* chromium oxide (Cr<sub>2</sub>O<sub>5</sub>) (Cmcm): r²SCAN+U+rVV10 closest Cr–O contact distance 1.54 Å
* florenskyite (TiFeP): r²SCAN closest Fe–P contact distance 2.30 Å, closest Ti–P contact distance 2.50 Å
* radium chloride (RaCl<sub>4</sub>) (C2/m): r²SCAN+rVV10 nearest-neighbour Cl–Cl distance 2.10 Å, closest Ra–Cl contact distance 3.18 Å
* La3Mg4Zn4 (Immm): r²SCAN closest Mg–Zn contact distance 2.78 Å, closest La–Zn contact distance 3.18 Å
* M'-type LuTaO<sub>4</sub>: r²SCAN closest Ta–O contact distance 1.87 Å, closest Lu–O contact distance 2.23 Å
* strontium holmium sulfide (SrHo<sub>2</sub>S<sub>4</sub>) (Pnma): r²SCAN closest Ho–S contact distance 2.67 Å, closest Sr–S contact distance 3.08 Å
* barite (BaSO<sub>4</sub>): r²SCAN closest S–O contact distance 1.47 Å, closest Ba–O contact distance 2.78 Å
* bismuth vanadium oxide (Bi<sub>4</sub>V<sub>2</sub>O<sub>11</sub>) (Cm): r²SCAN closest V–O contact distance 1.64 Å, closest Bi–O contact distance 2.19 Å